{"formula": "gaseous B(NH2)", "case": "name: amidoboron", "xc": "B2GP-PLYP-D3(BJ)//ωB97X-D3(BJ)", "first vertical ionization energy [eV]": 8.92}
{"formula": "decomposition of surface-bound BHOC(CH₃)(CHC(CH₃)(O)) to adsorbed acetylacetonate and adsorbed BH on ruthenium (0001)", "case": "acac: acetylacetonate", "xc": "RPBE//rev-vdW-DF2", "remark": "not checked against measurements", "reaction energy E_rxn, non-interacting separate adsorbates [eV]": 0.56}